When Sr3Si4P6 [P21/m] is calculated with r2SCAN meta-GGA, the ΔE(VB1–VB2) is 0.13 eV.
We ran r2SCAN meta-GGA on cubic In7Sn [Fm-3m, No. 225] and found that its In–In nearest-neighbor distance is 3.34 Å and its NN In–Sn separation is 3.34 Å.
We ran r2SCAN meta-GGA on La(SO4)(OH) [P21/c] and found that its ΔHf is -2.30 eV per atom.
We ran r²SCAN+rVV10 on rock-salt rubidium hydride [Fm-3m, No. 225] and found that its average electron effective mass is 0.49 m_0.
We ran r2SCAN meta-GGA on monoclinic Zr2AlSn [P2_1/m, No. 11] and found that its ΔHf is -0.55 eV per atom.
We ran HSE06 + SOC on monoclinic Cu2HgGeTeSe3 [Cm, No. 8] and found that its electron effective mass along the lightest direction is 0.067 m_0, its conduction-band effective mass along the heaviest axis is 0.077 m_0, its m*_DOS (electrons) is 0.062 m_0, its NC (300 K) is 3.9e+17 cm⁻³, its effective mass of a hole (m*h) is 0.49 m_0 and its hole effective mass along the lightest direction is 0.37 m_0.
When tetragonal Ca4SnS5 [I4, No. 79] is calculated with r²SCAN shifted to the HSE06 gap, the calculated excess of the optical onset over the energy gap is 0.22 eV, the optical absorption edge at 10 μm⁻¹ (direct transitions only) is 2.34 eV, the absorption coefficient at 589 nm from direct transitions is 0.00 per μm and the theoretical maximum power conversion efficiency of a 0.5 μm thick solar cell from direct absorption is 13.9 %.
We ran r2SCAN meta-GGA on monoclinic HfIrZn11 [C2/m, No. 12] and found that its hafnium 5d occupation number per atom is 3.7, its EF-referenced center of mass of the occupied Hf 5d partial DOS is -2.15 eV, its iridium 5d occupation number per atom is 8.6, its EF-referenced center of mass of the occupied Ir 5d partial DOS is -2.98 eV, its zinc 3d occupation number per atom is 10 and its EF-referenced center of mass of the occupied Zn 3d partial DOS is -7.78 eV.
We ran r²SCAN+rVV10 on monoclinic LaY4As5 [C2/m, No. 12] and found that its average Bader volume per La atom is 21.7 Å³, its average Bader volume per Y atom is 15.8 Å³ and its average Bader volume per As atom is 33.9 Å³.
When hexagonal Ti4C2SeS [P-6m2, No. 187] is calculated with r2SCAN meta-GGA, the K0 is 180 GPa.
When hexagonal Zr6SiAs2 [P-62m, No. 189] is calculated with r2SCAN meta-GGA, the absorption cross section per unit volume of a small sphere in water from 400 to 700 nm is 17 μm²/μm³ and the absorption cross section per unit volume of a small sphere in water from 700 to 1350 nm is 3.1 μm²/μm³.
When monoclinic CsF4 [P2_1/c, No. 14] is calculated with r2SCAN meta-GGA, the average net Bader charge per Cs atom is 0.96 e and the average net Bader charge per F atom is -0.24 e.